Calculated properties

We ran r²SCAN on a Zn atom (with a share of the trapped electrons; neighbours O at 1.96, 2.01 and 2.13 Å; nearest metal Zn at 2.41 Å; 2.05 Å from the defect) at an O vacancy with one H 2.2 Å away (charge -1; as H on metal; the missing O was bonded to 1 Ga and 3 Zn; the metals nearest to the vacant site are Zn at 1.5 Å, Zn at 1.9 Å, Zn at 2.1 Å, Ga at 2.3 Å and Ga at 3.4 Å) in amorphous Ga-Zn oxide (Ga:Zn = 1:1) (remark: not checked against measurements; a learned potential made the glass; the structure isn't a minimum in HSE06; metals trap two of the electrons; without the cell's charged background, about 0.2 eV higher per unit of positive charge; with the core hole its sign may differ) and found that its initial-state Zn 1s binding energy relative to the average for zinc in the defect-free film is 0.46 eV and its initial-state ΔBE(Zn 1s) vs. the same atom without the defect is 0.23 eV.

When a Zn atom (bonded to 4 O; 3.21 Å from the defect) at interstitial H (charge -1; as a hydroxyl; nearest metals Ga at 2.3 Å, Ga at 2.4 Å, Ga at 2.4 Å, Zn at 2.7 Å and Ga at 3.1 Å) in amorphous Ga-Zn oxide (Ga:Zn = 5:1) is calculated with r²SCAN (remark: not checked against measurements; a learned potential made the glass; metals trap two of the electrons; includes a lasting rearrangement of the glass; without the cell's charged background, about 0.2 eV higher per unit of positive charge; with the core hole its sign may differ), the initial-state Zn 1s binding energy relative to the average for zinc in the defect-free film is -0.31 eV and the initial-state ΔBE(Zn 1s) vs. the same atom without the defect is 0.18 eV.

We ran r²SCAN on a Zn atom (bonded to 4 O; 3.83 Å from the defect) at interstitial H (charge -1; as a hydroxyl; nearest metals Ga at 2.4 Å, Zn at 2.6 Å, Zn at 2.7 Å, Zn at 2.8 Å and Zn at 2.8 Å) in a-GaZnO (Ga:Zn = 1:5) (remark: not checked against measurements; a learned potential made the glass; metals trap two of the electrons, and in HSE06 such forms are almost never as stable as charge +1; includes a lasting rearrangement of the glass; without the cell's charged background, about 0.2 eV higher per unit of positive charge; with the core hole its sign may differ) and found that its initial-state Zn 1s binding energy relative to the average for zinc in the defect-free film is -0.15 eV and its initial-state ΔBE(Zn 1s) vs. the same atom without the defect is 0.15 eV.

We ran r²SCAN on a Zn atom (bonded to 4 O; 3.55 Å from the defect) (the higher in shift of 2 such) at interstitial H (charge -1; as H on metal; nearest metals Zn at 1.6 Å, In at 1.9 Å, Zn at 2.7 Å, Zn at 3.0 Å and Zn at 3.1 Å) in a-InZnO (In:Zn = 1:3) (remark: not checked against measurements; a learned potential made the glass; usually not the lowest form at this charge; without the cell's charged background, about 0.2 eV higher per unit of positive charge; with the core hole its sign may differ) and found that its initial-state Zn 1s binding energy relative to the average for zinc in the defect-free film is -0.03 eV and its initial-state ΔBE(Zn 1s) vs. the same atom without the defect is -0.48 eV.

We ran r²SCAN on a Zn atom (bonded to 4 O; 2.41 Å from the defect) at an O vacancy holding one H (charge +1; as H on metal; the missing O was bonded to 1 Ga and 3 Zn; nearest metals Zn at 1.8 Å, Zn at 1.9 Å, Zn at 2.8 Å, Ga at 3.0 Å and Zn at 3.2 Å) in amorphous Ga-Zn oxide (Ga:Zn = 1:2) (remark: not checked against measurements; a learned potential made the glass; includes a lasting rearrangement of the glass; without the cell's charged background, about 0.2 eV higher per unit of positive charge; with the core hole its sign may differ) and found that its initial-state Zn 1s binding energy relative to the average for zinc in the defect-free film is 0.00 eV and its initial-state ΔBE(Zn 1s) vs. the same atom without the defect is 0.36 eV.

We ran r²SCAN on a Zn atom (bonded to 5 O; to 4 O without the defect; 2.50 Å from the defect) at two interstitial H from a split H2 (charge 0; as one H on metal and a hydroxyl; the metals nearest to either H are In at 1.7 Å, Zn at 2.5 Å, Ga at 2.6 Å, In at 2.6 Å and Ga at 3.0 Å) in In-Ga-Zn oxide (amorphous, 2:1:1 metal atomic ratio) (remark: not checked against measurements; a learned potential made the glass; the structure isn't a minimum in HSE06; with the core hole its sign may differ) and found that its initial-state Zn 1s binding energy relative to the average for zinc in the defect-free film is 0.07 eV and its initial-state ΔBE(Zn 1s) vs. the same atom without the defect is 0.02 eV.

When a Zn atom (neighbours O at 1.95, 1.97 and 2.12 Å; H at 1.57 Å; nearest metal Zn at 2.79 Å; 1.57 Å from the defect) at interstitial H (charge -1; as H on metal; nearest metals Zn at 1.6 Å, Zn at 1.9 Å, Zn at 2.7 Å, Ga at 2.9 Å and Zn at 3.3 Å) in In-Ga-Zn oxide (amorphous, 1:3:6 metal atomic ratio) is calculated with r²SCAN (remark: not checked against measurements; a learned potential made the glass; usually not the lowest form at this charge; includes a lasting rearrangement of the glass; without the cell's charged background, about 0.2 eV higher per unit of positive charge; with the core hole its sign may differ), the initial-state Zn 1s binding energy relative to the average for zinc in the defect-free film is 0.47 eV and the initial-state ΔBE(Zn 1s) vs. the same atom without the defect is 0.01 eV.

We ran r²SCAN on a Zn atom (bonded to 4 O; 3.31 Å from the defect) at an O vacancy with one H 3.4 Å away (charge -1; as H on metal; the missing O was bonded to 1 Ga and 3 Zn; the metals nearest to the vacant site are Zn at 1.5 Å, Ga at 1.6 Å, Zn at 2.8 Å, Zn at 3.3 Å and Zn at 3.4 Å) in In-Ga-Zn oxide (amorphous, 1:1:2 metal atomic ratio) (remark: not checked against measurements; a learned potential made the glass; metals trap two of the electrons, and in HSE06 such forms are almost never as stable as charge +1; without the cell's charged background, about 0.2 eV higher per unit of positive charge; with the core hole its sign may differ) and found that its initial-state Zn 1s binding energy relative to the average for zinc in the defect-free film is 0.05 eV and its initial-state ΔBE(Zn 1s) vs. the same atom without the defect is 0.09 eV.

When a Zn atom (bonded to 3 O; to 4 O without the defect; 2.65 Å from the defect) at an O vacancy (charge +2; the missing O was bonded to 2 In and 2 Zn; nearest metals Zn at 2.2 Å, In at 2.5 Å, Zn at 2.6 Å, In at 2.6 Å and Zn at 3.3 Å) in amorphous In-Zn oxide (In:Zn = 1:2) is calculated with r²SCAN (remark: not checked against measurements; a learned potential made the glass; without the cell's charged background, about 0.2 eV higher per unit of positive charge; with the core hole its sign may differ), the initial-state Zn 1s binding energy relative to the average for zinc in the defect-free film is 0.93 eV and the initial-state ΔBE(Zn 1s) vs. the same atom without the defect is 1.06 eV.

When a Zn atom (bonded to 4 O; 3.60 Å from the defect) at interstitial H (charge -1; as H on metal; nearest metals Zn at 1.7 Å, Zn at 1.7 Å, Zn at 2.6 Å, In at 2.6 Å and In at 3.3 Å) in a-InZnO (In:Zn = 1:5) is calculated with r²SCAN (remark: not checked against measurements; a learned potential made the glass; usually not the lowest form at this charge; without the cell's charged background, about 0.2 eV higher per unit of positive charge; with the core hole its sign may differ), the initial-state Zn 1s binding energy relative to the average for zinc in the defect-free film is 0.26 eV and the initial-state ΔBE(Zn 1s) vs. the same atom without the defect is 0.05 eV.

When a Zn atom (bonded to 4 O; 3.43 Å from the defect) at an O vacancy holding one H (charge -1; as H on metal; the missing O was bonded to 3 Ga; nearest metals Ga at 1.7 Å, Ga at 1.8 Å, Ga at 2.2 Å, Zn at 2.9 Å and Ga at 3.1 Å) in a-GaZnO (Ga:Zn = 2:1) is calculated with r²SCAN (remark: not checked against measurements; a learned potential made the glass; metals trap two of the electrons; without the cell's charged background, about 0.2 eV higher per unit of positive charge; with the core hole its sign may differ), the initial-state Zn 1s binding energy relative to the average for zinc in the defect-free film is -0.11 eV and the initial-state ΔBE(Zn 1s) vs. the same atom without the defect is 0.01 eV.

When a Zn atom (bonded to 5 O; to 4 O without the defect; 2.88 Å from the defect) at interstitial H (charge -1; as a hydroxyl; nearest metals Zn at 2.4 Å, Zn at 2.7 Å, Zn at 2.7 Å, In at 2.8 Å and In at 2.9 Å) in a-InZnO (In:Zn = 2:1) is calculated with r²SCAN (remark: not checked against measurements; a learned potential made the glass; it may ionize in a larger cell; metals trap two of the electrons, and in HSE06 such forms are almost never as stable as charge +1; includes a lasting rearrangement of the glass; without the cell's charged background, about 0.2 eV higher per unit of positive charge; with the core hole its sign may differ), the initial-state Zn 1s binding energy relative to the average for zinc in the defect-free film is -0.13 eV and the initial-state ΔBE(Zn 1s) vs. the same atom without the defect is -0.05 eV.

We ran r²SCAN on a Zn atom (bonded to 4 O; 3.11 Å from the defect) at an O vacancy with one H 3.9 Å away (charge -1; as H on metal; the missing O was bonded to 2 Ga and 1 Zn; the metals nearest to the vacant site are Zn at 1.2 Å, Ga at 1.8 Å, Ga at 2.2 Å, Zn at 3.1 Å and Zn at 3.6 Å) in In-Ga-Zn oxide (amorphous, 1:3:2 metal atomic ratio) (remark: not checked against measurements; a learned potential made the glass; metals trap two of the electrons, and in HSE06 such forms are almost never as stable as charge +1; includes a lasting rearrangement of the glass; without the cell's charged background, about 0.2 eV higher per unit of positive charge; with the core hole its sign may differ) and found that its initial-state Zn 1s binding energy relative to the average for zinc in the defect-free film is -0.10 eV and its initial-state ΔBE(Zn 1s) vs. the same atom without the defect is -0.18 eV.

When a Zn atom (bonded to 4 O; 3.10 Å from the defect) at an O vacancy (charge +2; the missing O was bonded to 1 In, 1 Ga and 2 Zn; nearest metals Zn at 1.9 Å, Zn at 2.2 Å, Ga at 2.4 Å, In at 2.6 Å and Zn at 3.1 Å) in In-Ga-Zn oxide (amorphous, 5:1:6 metal atomic ratio) is calculated with r²SCAN (remark: not checked against measurements; a learned potential made the glass; without the cell's charged background, about 0.2 eV higher per unit of positive charge; with the core hole its sign may differ), the initial-state Zn 1s binding energy relative to the average for zinc in the defect-free film is 0.17 eV and the initial-state ΔBE(Zn 1s) vs. the same atom without the defect is -0.18 eV.

When a Zn atom (bonded to 3 O; 3.58 Å from the defect) at an O vacancy holding one H (charge +1; as H on metal; the missing O was bonded to 1 In and 2 Zn; nearest metals Zn at 1.8 Å, In at 2.1 Å, Zn at 2.4 Å, Zn at 3.4 Å and Zn at 3.5 Å) in a-InZnO (In:Zn = 1:1) is calculated with r²SCAN (remark: not checked against measurements; a learned potential made the glass; the structure isn't a minimum in HSE06; without the cell's charged background, about 0.2 eV higher per unit of positive charge; with the core hole its sign may differ), the initial-state Zn 1s binding energy relative to the average for zinc in the defect-free film is 0.68 eV and the initial-state ΔBE(Zn 1s) vs. the same atom without the defect is 0.08 eV.

We ran r²SCAN on a Zn atom (bonded to 4 O; 3.05 Å from the defect) at an O vacancy (charge +2; the missing O was bonded to 3 In; nearest metals In at 2.1 Å, In at 2.1 Å, In at 2.7 Å, Zn at 3.0 Å and In at 3.8 Å) in amorphous In-Zn oxide (In:Zn = 5:1) (remark: not checked against measurements; a learned potential made the glass; without the cell's charged background, about 0.2 eV higher per unit of positive charge; with the core hole its sign may differ) and found that its initial-state Zn 1s binding energy relative to the average for zinc in the defect-free film is 0.09 eV and its initial-state ΔBE(Zn 1s) vs. the same atom without the defect is -0.01 eV.

When a Zn atom (bonded to 4 O; 3.30 Å from the defect) at interstitial H (charge +1; as a hydroxyl; nearest metals Ga at 2.3 Å, Ga at 2.6 Å, In at 2.7 Å, Ga at 2.8 Å and In at 3.0 Å) in In-Ga-Zn oxide (amorphous, 1:2:1 metal atomic ratio) is calculated with r²SCAN (remark: not checked against measurements; a learned potential made the glass; without the cell's charged background, about 0.2 eV higher per unit of positive charge; with the core hole its sign may differ), the initial-state Zn 1s binding energy relative to the average for zinc in the defect-free film is -0.14 eV and the initial-state ΔBE(Zn 1s) vs. the same atom without the defect is 0.06 eV.

When a Zn atom (bonded to 4 O; 3.28 Å from the defect) at interstitial H (charge +1; as a hydroxyl; nearest metals Ga at 2.4 Å, Ga at 2.6 Å, In at 2.8 Å, In at 3.1 Å and Zn at 3.3 Å) in amorphous InGaZnO4 of low density (5.24 g/cm³) is calculated with r²SCAN (remark: not checked against measurements; a learned potential made the glass; includes a lasting rearrangement of the glass; without the cell's charged background, about 0.2 eV higher per unit of positive charge; with the core hole its sign may differ), the initial-state Zn 1s binding energy relative to the average for zinc in the defect-free film is 0.51 eV and the initial-state ΔBE(Zn 1s) vs. the same atom without the defect is 0.12 eV.

We ran r²SCAN on a Zn atom (neighbours O at 1.97, 1.97, 1.98 and 2.11 Å; nearest metal Ga at 2.95 Å) in amorphous In-Ga-Zn oxide (In:Ga:Zn = 2:1:3) (defect-free, quenched sample 3) (remark: not checked against measurements; a learned potential made the glass) and found that its initial-state Zn 1s binding energy relative to the average for zinc in the defect-free film is -0.06 eV.

When a Zn atom (bonded to 4 O and 1 H; to 4 O without the defect; 2.17 Å from the defect) at interstitial H (charge -1; as H on metal; nearest metals Zn at 1.9 Å, In at 1.9 Å, Zn at 2.2 Å, Zn at 2.5 Å and Zn at 3.2 Å) in In-Ga-Zn oxide (amorphous, 1:1:4 metal atomic ratio) is calculated with r²SCAN (remark: not checked against measurements; a learned potential made the glass; usually not the lowest form at this charge; includes a lasting rearrangement of the glass; without the cell's charged background, about 0.2 eV higher per unit of positive charge; with the core hole its sign may differ), the initial-state Zn 1s binding energy relative to the average for zinc in the defect-free film is -0.27 eV and the initial-state ΔBE(Zn 1s) vs. the same atom without the defect is -0.30 eV.